[PBE0] α-quartz SiO2, V_{O}–C_{O} complex (remark: C_O–v_O(0) has rearranged away from the named sites): Eb (positive if bound) for (C_{O}–V_{O})⁰ from C_{O}⁰ + V_{O}⁰ = 0.99 eV
[PBE0] α-Al2O3, Y_{Al}–Cl_{O} complex: Eb (positive if bound) for (Cl_{O}–Y_{Al})²⁺ from Cl_{O}⁺ + Y_{Al}⁺ = 0.33 eV, Eb (positive if bound) for (Cl_{O}–Y_{Al})⁺ from Cl_{O}⁺ + Y_{Al}⁰ = 0.46 eV
[HSE06 hybrid DFT] monoclinic HfO2 in P21/c, monoclinic, In_{Hf}–Al_{Hf} complex (remark: the host may rearrange around Al_Hf–In_Hf(+1); a lower state of Al_Hf–In_Hf(+1) may be missing; the host may rearrange around Al_Hf(+1); the host may rearrange around In_Hf(+1)): Eb (positive if bound) for Fermi level at the host's own trapped hole's level = 1.41 eV
[r2SCAN meta-GGA] wurtzite GaN, H_{i}–Ca_{Ga} complex: Eb (positive if bound) for (Ca_{Ga}–H_{i})⁰ from Ca_{Ga}⁻ + H_{i}⁺ = 1.58 eV